We ran r²SCAN+rVV10 on the V2Se9 (11-1) surface (C2/c, monoclinic) (top layer Se, then Se and Se) and found that its Δz of surface Se (positive away from the slab center) is 0.01 Å.
When the (110) surface of D03 Fe3Ga (Fm-3m) (ending in Fe3Ga over Fe3Ga) is calculated with DFT-r2SCAN, the γ_surf is 1.87 J/m2.
We ran DFT-HSE06 on the magnesium-carbon pair (Mg_Si–C_Si) in β-silicon nitride and found that its acceptor ionization energy (0/1-) is 2.04 eV, its (0/1-) thermodynamic transition level below the conduction band edge is 3.73 eV, its (1-/2-) thermodynamic transition level above the valence band edge is 2.20 eV and its (1-/2-) thermodynamic transition level below the conduction band edge is 3.58 eV.
When magnesium incorporated on the gallium sublattice in ScGa7N8 (Cm, monoclinic) (Wyckoff site 4b, x = 0.25, y = 0.25, z = 0.5) is calculated with r²SCAN with HSE06 band edges (remark: further charges may be stable), the number of unpaired electrons per defect of charge 0 is 1 and the number of unpaired electrons per defect of charge -1 is 0.00.